Simulation summary

DFT (r2SCAN) run on orthorhombic PtCa3Sr (Cmmm) finished: permittivity at 633 nm (ε1) = -7.6, permittivity at 633 nm (ε2) = 7.6
DFT (r2SCAN) run on orthorhombic NiMg14Y (Amm2) finished: permittivity at 633 nm (ε1) = -25, permittivity at 633 nm (ε2) = 16
r2SCAN+U run on orthorhombic IrSc2CoO8 (Cmmm) finished: permittivity at 633 nm (ε1) = 2.8, permittivity at 633 nm (ε2) = 9.8
DFT (r2SCAN) run on orthorhombic Zn4Au4La3 (Immm) finished: permittivity at 633 nm (ε1) = -8.9, permittivity at 633 nm (ε2) = 18
DFT (r2SCAN) run on orthorhombic GaIn5Rh6 (Cmmm) finished: permittivity at 633 nm (ε1) = 0.63, permittivity at 633 nm (ε2) = 17
DFT (r2SCAN) run on BaSi6 (Im-3m) finished: permittivity at 633 nm (ε1) = 7.3, permittivity at 633 nm (ε2) = 4.5
DFT (r2SCAN) run on YSc2Cu3 (P4/mmm) finished: permittivity at 633 nm (ε1) = -2.3, permittivity at 633 nm (ε2) = 6.8
DFT (r2SCAN) run on orthorhombic PdCa2Si (Amm2) finished: permittivity at 633 nm (ε1) = -2.0, permittivity at 633 nm (ε2) = 15
DFT (r2SCAN) run on tetragonal AgCuTi (P4/nmm) finished: permittivity at 633 nm (ε1) = -13, permittivity at 633 nm (ε2) = 28
DFT (r2SCAN) run on orthorhombic Cu5Pd5Sr2 (Pmmm) finished: permittivity at 633 nm (ε1) = -4.0, permittivity at 633 nm (ε2) = 15
DFT (r2SCAN) run on trigonal SnCuAs (P3m1) finished: permittivity at 633 nm (ε1) = -4.4, permittivity at 633 nm (ε2) = 39
DFT (r2SCAN) run on tetragonal Al6PdSr (P4/mmm) finished: permittivity at 633 nm (ε1) = 3.9, permittivity at 633 nm (ε2) = 19
r2SCAN+rVV10 run on monoclinic ordered La3PtSe1.5S0.5 (C2/m) finished: permittivity at 633 nm (ε1) = 0.93, permittivity at 633 nm (ε2) = 3.6
r2SCAN+rVV10 run on tetragonal NbBaAs (P4/nmm) finished: permittivity at 633 nm (ε1) = 7.4, permittivity at 633 nm (ε2) = 9.1
DFT (r2SCAN) run on Au2MnAl (Fm-3m) finished: permittivity at 633 nm (ε1) = -6.6, permittivity at 633 nm (ε2) = 9.2
DFT (r2SCAN) run on hexagonal GaCuTi4N2 (P-6m2) finished: permittivity at 633 nm (ε1) = 2.7, permittivity at 633 nm (ε2) = 19